Calculated properties

In2CuSnAu2 [C2, monoclinic]; DFT-PBEsol; average Sn-site bond length (10 nearest neighbors): 3.030 Å
SnCoSi [P21/m, monoclinic]; DFT-PBEsol; average Sn-site bond length (10 nearest neighbors): 2.928 Å